## Zr2TiZn3 (P4/mmm)
AM05 results
remark: doubtful: it includes the strain energy of another functional's geometry
formation energy: -0.26 eV/atom

## PtAu₂Fe₄ (Cmmm)
PBEsol results
net magnetic moment: 1.62 μB/atom

## MnRhCoAl (F4̄3m)
r2SCAN results
density of states within about 0.4 eV of the Fermi level: 0.650 states/eV per atom
spin polarisation near the Fermi level: 14.39 %
largest spin moment on one atom: 3.393 μB

## Al₅N₂Sb₃ (Cm)
PET-MAD-S 1.6 (machine-learned potential) results
shear modulus (Hill average): 34.80 GPa
Young's modulus (Hill average): 87.05 GPa
Poisson's ratio (Hill average): 0.251
longitudinal speed of sound in a polycrystal: 4.841 km/s
transverse speed of sound in a polycrystal: 2.792 km/s
elastic Debye temperature: 342.0 K

## Zr₄Cu₃Ni₅Sn₄ (P4̄3m), using the Zr₄Ni₅Ag₃Sn₄ cell parameters
optB88-vdW results
density of states within about 0.4 eV of the Fermi level: 0.385 states/eV per atom

## FePdSe₄ (C2/m), parallel spins
LDA results
net magnetic moment: 0.20 μB/atom

## TaSn₃SSe₇ (P3m1)
SCAN results
density of states within about 0.4 eV of the Fermi level: 0.206 states/eV per atom

## TiFeCoGa (F4̄3m)
AM05 results
formation energy: -0.53 eV/atom

## CoFe₂ (Cmcm)
PBEsol results
remark: doubtful
volume: 10.2 Å³/atom

## Nb₆Cr₂Sn (Imm2), biaxially strained by -3% in the (001) plane
PBEsol results
volume: 16.0 Å³/atom

## Fe₄Ni₂InGa (P4̄m2), using the Fe₄Ni₂AlGa cell parameters
r2SCAN results
density of states within about 0.2 eV of the Fermi level: 0.466 states/eV per atom
spin polarisation near the Fermi level: -20.09 %
largest spin moment on one atom: 2.854 μB

## Ca8Pd5AuZn2 (Fmm2), Fmm2 order with 50% unlike pairs
SevenNet-l3i5 (machine-learned potential) results
formation energy: -0.63 eV/atom

## As₂S₃ (P1̄)
PBE0 results
calculated smallest direct gap: 3.789 eV
measured: As2S3 (phase not stated): smallest direct gap = 2.9 eV (single crystal, 10 K, strong direct-transition edge, optical absorption)

## Ti₂Ag₃Al₃ (Pmmm)
PBEsol results
formation energy: -0.20 eV/atom

## C6H12Bi2O8 (P-1)
r2SCAN+D3(BJ) results
formation energy: -0.56 eV/atom

## C₆H₈As₂O₄ (P2₁/c)
r2SCAN+D3(BJ) results
mean distance from the As site to its 2 nearest neighbours: 1.899 Å

## La₂P₄O₈BrCl (I4/mmm)
r2SCAN results
density: 4.713 g/cm³
mean distance to the nearest neighbour: 2.175 Å
lattice constant a: 5.077 Å
lattice constant c: 17.63 Å
mean distance from the P site to its 4 nearest neighbours: 1.957 Å

## Ge₂Sn₃C₃ (Pm), ε_[100] = +0.75%, uniaxial
HSE06 results
density of states within about 0.2 eV of the Fermi level: 0.022 states/eV per atom

## SrNbSe₃ (Pm3̄m)
HSE06 results
remark: without LO-TO splitting
highest zone-center phonon frequency: 253 cm-1

## CaNiGa₆ (P4/mmm)
PBEsol results
lattice constant a: 4.158 Å
lattice constant c: 8.051 Å
density: 6.168 g/cm³
mean distance to the nearest neighbour: 2.535 Å

## Mn₆CoAl (P4/mmm)
PBEsol results
remark: doubtful
density of states within about 0.2 eV of the Fermi level: 1.140 states/eV per atom
spin polarisation near the Fermi level: 28.27 %
largest spin moment on one atom: 1.936 μB
magnetocrystalline anisotropy (positive for an easy axis): 0.009 meV/atom
magnetocrystalline anisotropy per volume (positive for an easy axis): 0.137 MJ/m³
orbital moment of the most magnetic element: 0.010 μB

## Na₂ScTiS₄ (P2/m)
HSE06 results
net magnetic moment: 0.12 μB/atom

## WCo₅ (P6̄2m)
PBEsol results
density: 12.16 g/cm³
mean distance to the nearest neighbour: 2.453 Å
lattice constant a: 4.351 Å
lattice constant c: 3.984 Å
mean distance from the Co site to its 12 nearest neighbours: 2.485 Å

## Sn₃Pb₃S₂Te₄ (Pm)
PBEsol results
density: 7.227 g/cm³
mean distance to the nearest neighbour: 2.946 Å
lattice constant a: 7.564 Å
lattice constant b: 4.378 Å
lattice constant c: 10.77 Å
β of the conventional cell: 90.31 °